formula  symmetry  method  modulus of elasticity in shear [GPa]  E-modulus [GPa]  lab value
CaMnSnO4  Pnma  r2SCAN+U  43  113  -
Ba3Cu4As4  C2/m  DFT-r2SCAN  29  72  -
VRh3  Pm-3m  DFT-r2SCAN  170  425  -
KMgP  P4/nmm  DFT-r2SCAN  22  54  -
Cs2In7Sb  P-4m2  DFT-r2SCAN  12  31  -
Sc2Co3Al  R-3m  DFT-r2SCAN  52  137  -
FeCo2  I4/mmm  DFT-r2SCAN  120  300  -
Gd2Cu2Sn  Cmmm  DFT-r2SCAN  35  90  -
rutile MnF2  -  r2SCAN+U  30  80  shear modulus = 30.8 GPa (rutile, 298 K, Hill average from single-crystal elastic constants, ultrasonic pulse)
SiS  Cmcm  DFT-r2SCAN  16  40  -
PrZnSbO  P4/nmm  DFT-r2SCAN  27  73  -
Mg2Ga2Te5  P-3m1  r2SCAN+rVV10  18  46  -